Calculated properties

r²SCAN run on amorphous In-Ga-Zn oxide (In:Ga:Zn = 1:1:2), O atom (bonded to 1 Ga and 2 Zn; 3.40 Å from the defect) at an O vacancy (charge +2; the missing O was bonded to 2 In and 2 Zn; nearest metals Zn at 2.1 Å, In at 2.1 Å, In at 2.5 Å, Zn at 2.7 Å and Zn at 3.3 Å) (remark: not checked against measurements; a learned potential made the glass; without the cell's charged background, about 0.2 eV higher per unit of positive charge; with the core hole its sign may differ) finished: initial-state O 1s binding-energy shift (relative to its element's mean in the defect-free film) = -0.16 eV, initial-state O 1s binding-energy shift (relative to the same atom without the defect) = 0.12 eV